Simulation summary

We ran GGA-PBEsol on the (110) face of NbWGe4 (C2/m) (6.2 Å thin film) and found that its mean nearest-neighbor separation is 2.635 angstrom, its slab thickness d between the centres of the outermost atoms is 5.037 angstrom and its smallest interatomic separation is 2.621 angstrom.
We ran r²SCAN on the (10-10) surface of Y6MnAs2 (P-62m) (20.2 Å film) and found that its mean nearest-neighbor separation is 2.994 angstrom, its slab thickness d between the centres of the outermost atoms is 18.95 angstrom and its smallest interatomic separation is 2.897 angstrom.
When the (11-20) face of Zr6AlO (R-3) (4.2 Å thin film) is calculated with r²SCAN, the mean nearest-neighbor separation is 2.306 angstrom, the slab thickness d between the centres of the outermost atoms is 3.112 angstrom and the smallest interatomic separation is 2.138 angstrom.
We ran r²SCAN on the (10-10) face of WRh3 (P63/mmc) (4.7 Å thin film) and found that its mean nearest-neighbor separation is 2.571 angstrom, its slab thickness d between the centres of the outermost atoms is 2.986 angstrom and its smallest interatomic separation is 2.549 angstrom.
We ran r²SCAN on the (100) face of CrB-type zirconium monosilicide (5.6 Å thin film) and found that its mean nearest-neighbor separation is 2.559 angstrom, its slab thickness d between the centres of the outermost atoms is 3.977 angstrom and its smallest interatomic separation is 2.424 angstrom.
When the (010) face of Sc2FeSi2 (C2/m) (5.9 Å thin film) is calculated with r²SCAN, the mean nearest-neighbor separation is 2.495 angstrom, the slab thickness d between the centres of the outermost atoms is 4.213 angstrom and the smallest interatomic separation is 2.305 angstrom.
We ran r²SCAN on the (110) face of TiTa2Mo3 (P4/mmm) (9.0 Å thin film) and found that its mean nearest-neighbor separation is 2.695 angstrom, its slab thickness d between the centres of the outermost atoms is 6.751 angstrom and its smallest interatomic separation is 2.634 angstrom.
When the (11-20) face of InSnBi (P3m1) (6.8 Å thin film) is calculated with r²SCAN, the mean nearest-neighbor separation is 3.086 angstrom, the slab thickness d between the centres of the outermost atoms is 5.261 angstrom and the smallest interatomic separation is 2.993 angstrom.
When the (010) face of yttrium monocarbide (C2/m) (5.2 Å thin film) is calculated with r²SCAN, the mean nearest-neighbor separation is 1.869 angstrom, the slab thickness d between the centres of the outermost atoms is 3.402 angstrom and the smallest interatomic separation is 1.335 angstrom.
We ran r²SCAN on the (10-10) face of Mg5Cu (P-62m) (9.2 Å thin film) and found that its mean nearest-neighbor separation is 2.926 angstrom, its slab thickness d between the centres of the outermost atoms is 7.612 angstrom and its smallest interatomic separation is 2.893 angstrom.
When the (11-20) surface of Mg2Cd3S3Se2 (R3m) (8.3 Å film) is calculated with HSE, the mean nearest-neighbor separation is 2.479 angstrom, the slab thickness d between the centres of the outermost atoms is 7.060 angstrom and the smallest interatomic separation is 2.361 angstrom.
We ran HSE on the (001) face of lanthanum diarsenide (P21/c) (20.3 Å thin film) and found that its mean nearest-neighbor separation is 2.666 angstrom, its slab thickness d between the centres of the outermost atoms is 18.62 angstrom and its smallest interatomic separation is 2.470 angstrom.
When the (110) face of RhPd4Ni4 (I4/mmm) (11.2 Å thin film) is calculated with GGA-PBEsol, the mean nearest-neighbor separation is 2.530 angstrom, the slab thickness d between the centres of the outermost atoms is 9.285 angstrom and the smallest interatomic separation is 2.455 angstrom.
We ran HSE on the (11-20) face of CsLaTe2 (R-3m) (7.0 Å thin film) and found that its mean nearest-neighbor separation is 3.303 angstrom, its slab thickness d between the centres of the outermost atoms is 5.439 angstrom and its smallest interatomic separation is 3.063 angstrom.
We ran r²SCAN on the (110) face of Ir2Si (Fm-3m) (11.9 Å thin film) and found that its mean nearest-neighbor separation is 2.404 angstrom, its slab thickness d between the centres of the outermost atoms is 9.865 angstrom and its smallest interatomic separation is 2.397 angstrom.
We ran GGA-PBEsol on a (100) film of CaAgCuSi2 (about 8 Å thick, with Pd for the outermost Ag) and found that its mean nearest-neighbor separation is 2.507 angstrom, its distance between the outermost atomic planes is 6.493 angstrom and its dNN between a substituted site and the rest of the film is 2.338 angstrom.